Computed values

At the r2SCAN meta-GGA level, the (100) surface of Pb4SnTe5 (I4/mmm) (9.1 Å film) shows a mean distance to the closest neighbouring atom of 3.045 Å, a slab thickness d between the centres of the outermost atoms of 7.234 Å and a min. internuclear distance of 2.997 Å. At the HSE06 hybrid DFT level, the (101) ZrGeO4 surface (I4_1/a) (4.4 Å film) shows a mean distance to the closest neighbouring atom of 1.788 Å, a slab thickness d between the centres of the outermost atoms of 4.062 Å and a min. internuclear distance of 1.732 Å.